First-principles data

We ran AM05 on CoNi$_{2}$Sn$_{3}$ in P-3m1 and found that its theoretical bandgap is 0.0 eV.
When Ti$_{2}$Pt$_{6}$B in Fm-3m is calculated with r2SCAN, the V/N is 15 Å3/atom.
We ran PBEsol+SOC on YAsSb in P4/nmm and found that its density of states N(E) averaged over approximately E$_{F}$ ± 0.4 eV is 0.601 states/eV per atom.
When MgCu2SiS4 in Pmn21 (-1% biaxial strain in the (001) plane) is calculated with r2SCAN, the average electron effective mass is 0.27 mₑ.
We ran PET-OMAD-S+D3(BJ) (machine-learned potential) on InGaMgO$_{4}$ in R3m ((0001) plane strained biaxially by -1.6%) and found that its V/N is 11 Å3/atom.
We ran r2SCAN on ScCsMo2O8 in P-3m1 (remark: doubtful) and found that its hole effective mass m$_{h}$* harmonically averaged over directions is 3.522 mₑ.
We ran PBEsol on Ag2CdPbO4 in P2/m (on the lattice of Na2CdPbO4) and found that its density of states N(E) averaged over approximately E$_{F}$ ± 0.2 eV is 0.295 states/eV per atom.
We ran MACE-MPA-0 (machine-learned potential) on Ti$_{2}$Co$_{3}$Al in P4/mmm and found that its V/N is 13 Å3/atom.
We ran r2SCAN on TiNb$_{2}$Ge$_{2}$ in P4/mbm and found that its crystallographic density D$_{x}$ is 7.671 g cm⁻³, its mean distance to the closest neighbouring atom is 2.591 angstrom, its a-axis lattice constant is 6.782 angstrom, its lattice constant c is 3.567 angstrom and its ⟨d$_{NN}$⟩ (Ge site, 9-fold coordination) is 2.663 angstrom.
We ran PBEsol on IrMn in P4/mmm (+1% biaxial strain in the (001) plane) and found that its theoretical bandgap is 0.0 eV.
When delafossite PdCoO$_{2}$ in R-3m (+1% uniaxial strain parallel to [0001]) is calculated with r2SCAN, the mean ε$_{trans}$ is -0.279 %.
We ran r2SCAN+rVV10 on C22F14 in P21/c (-2% biaxial strain in the (010) plane) and found that its hole effective mass m$_{h}$* harmonically averaged over directions is 2.013 mₑ.
When C14H12N2O4 in P-1 (+1.6% biaxial strain in the (001) plane, other dimensions held) is calculated with HSE06+D3 (remark: doubtful), the average electron effective mass is 3.04 mₑ.
We ran HSE06 on Ta$_{3}$W$_{5}$ in R32 (remark: doubtful: it includes the strain energy of another functional's geometry) and found that its formation energy per atom is 0.0 eV per atom.
When Mg$_{2}$SeTe in P-4m2 is calculated with PBEsol, the static ε$_{r}$ is 8.
When AgZn$_{2}$GaO$_{4}$ in Fmm2 is calculated with PBEsol (remark: doubtful: it relaxed to a cell whose proportions differ from the given one's by over 8%), the R(589 nm) is 14.69 %, the real refractive index (589 nm) is 2.141, the imaginary refractive index (589 nm) is 0.414, the real refractive index (193 nm) is 2.054 and the imaginary refractive index (193 nm) is 0.694.
When La$_{4}$AsS$_{7}$ in P-4m2 is calculated with r2SCAN, the bulk modulus B$_{0}$ is 83 GPa.
We ran PET-OMat-S (machine-learned potential) on La$_{3}$Rh$_{2}$ZnGa$_{2}$ in Imm2 and found that its shear modulus (VRH average) is 13.60 GPa, its aggregate Young's modulus Y (VRH) is 37.59 GPa, its frequency of the highest optical mode at Γ in the computed cell is 166.9 1/cm, its energy difference ΔE with respect to the Amm2 ordered configuration is -2.799 meV per atom, its ν (Hill average) is 0.382 and its polycrystalline P-wave velocity is 3.129 km/s.
We ran PBEsol on Ni2Pt in P-3m1 (on the lattice of Ir2Pt) and found that its mean distance to the closest neighbouring atom is 2.630 angstrom and its ⟨d$_{NN}$⟩ (Ni site, 12-fold coordination) is 2.712 angstrom.
We ran r2SCAN+D3(BJ) on Se (selenium) in C2/c (remark: doubtful: the cell may not be fully relaxed) and found that its hole effective mass m$_{h}$* harmonically averaged over directions is 1.541 mₑ. In the lab, Se (trigonal, P3121) shows a hole mass of 1.4 m_e (density-of-states).
When CoRh$_{3}$Cu$_{4}$Al$_{8}$ in Imm2 ((001) plane strained biaxially by +0.75%) is calculated with HSE06, the density of states N(E) averaged over approximately E$_{F}$ ± 0.4 eV is 0.084 states/eV per atom.
When La$_{4}$N$_{2}$O$_{3}$ in C2/m is calculated with r2SCAN (remark: doubtful), the hole effective mass m$_{h}$* harmonically averaged over directions is 1.361 mₑ.
We ran HSE06 on Mg2Pd2TeSeO12 in C2 and found that its theoretical minimum vertical band gap is 3.619 eV.
We ran EV93 on BiSbOSe2 in Cmc21 and found that its average electron effective mass is 0.48 mₑ.